First-principles data

GGA-PBEsol gives GdScO3 [Pnma] (+1% uniaxial strain along [100]) a longest Sc–neighbour distance in the first coordination sphere of 2.108 angstrom and a mean strain normal to the load axis of -0.332 %.
r²SCAN gives the magnesium scandium hafnium nitride MgSc2HfN4 [P2/m] (under uniaxial strain of +2% in the [100] direction) a longest Sc–neighbour distance in the first coordination sphere of 2.296 angstrom and a mean strain normal to the load axis of -0.349 %.
r²SCAN predicts that the scandium indium nitride Sc2InN3 [Immm] (at p = 10 GPa) has a longest Sc–neighbour distance in the first coordination sphere of 2.251 angstrom and a volume change of -4.394 %.
r²SCAN gives the scandium aluminum nitride ScAl3N4 [Amm2] (under uniaxial strain of -2.4% in the [010] direction) a longest Sc–neighbour distance in the first coordination sphere of 2.051 angstrom and a mean strain normal to the load axis of 0.689 %.
r²SCAN gives the lanthanum scandium tantalum oxide LaScTa2O8 [C2] ((100) biaxial strain, ε = -1%) a longest Sc–neighbour distance in the first coordination sphere of 2.554 angstrom and a strain component in the direction normal to (100) of 0.819 %.
r²SCAN predicts that the scandium aluminum nitride ScAlN2 [C2/m] (under uniaxial strain of +1% in the [100] direction) has a longest Sc–neighbour distance in the first coordination sphere of 2.263 angstrom and a mean strain normal to the load axis of -0.156 %.
r²SCAN predicts that thortveitite-type Sc2Si2O7 (at p = 6 GPa) has a longest Sc–neighbour distance in the first coordination sphere of 2.162 angstrom and a volume change of -3.302 %.
r²SCAN gives the scandium niobium oxide Sc5Nb2O12 [C2/m] ((100) biaxial strain, ε = -1%) a longest Sc–neighbour distance in the first coordination sphere of 2.394 angstrom and a strain component in the direction normal to (100) of 0.933 %.
HSE gives the scandium tantalum oxide ScTaO4 [C2/c] ((001) biaxial strain, ε = -1.2%) a longest Sc–neighbour distance in the first coordination sphere of 2.400 angstrom and a strain component in the direction normal to (001) of 1.095 %.
r²SCAN predicts that Sc4PAsBi2 [P2/m] (at 1 GPa) has a longest Sc–neighbour distance in the first coordination sphere of 2.988 angstrom and a volume change of -1.228 %.
r²SCAN predicts that the scandium nickel arsenide Sc2NiAs [Amm2] ((001) biaxial strain, ε = -2%) has a longest Sc–neighbour distance in the first coordination sphere of 2.960 angstrom and a strain component in the direction normal to (001) of 1.448 %.
r²SCAN gives ScAg3As2O8 [C2/m] (+1% uniaxial strain along [010]) a longest Sc–neighbour distance in the first coordination sphere of 2.121 angstrom and a mean strain normal to the load axis of -0.261 %.
r²SCAN gives the scandium indium aluminum nitride Sc2InAlN4 [Cmmm] ((100) biaxial strain, ε = -3%) a longest Sc–neighbour distance in the first coordination sphere of 2.206 angstrom and a strain component in the direction normal to (100) of 1.624 %.
r²SCAN gives ScGa2AlN4 [Amm2] a longest Sc–neighbour distance in the first coordination sphere of 2.070 angstrom.
r²SCAN gives YScC [P2/m] (+2.4% uniaxial strain along [010]) a longest Sc–neighbour distance in the first coordination sphere of 2.344 angstrom and a mean strain normal to the load axis of -0.567 %.
r²SCAN predicts that Sc2SSe2 [Immm] (at p = 3 GPa) has a longest Sc–neighbour distance in the first coordination sphere of 2.675 angstrom and a volume change of -4.927 %.
r²SCAN gives the yttrium scandium oxide YSc3O8 [Cm] ((010) biaxial strain, ε = -1.6%) a longest Sc–neighbour distance in the first coordination sphere of 2.296 angstrom and a strain component in the direction normal to (010) of 1.858 %.
r²SCAN predicts that orthorhombic ScLaO3 [Pnma] ((001) biaxial strain, ε = -0.8%) has a longest Sc–neighbour distance in the first coordination sphere of 2.106 angstrom and a strain component in the direction normal to (001) of 0.648 %.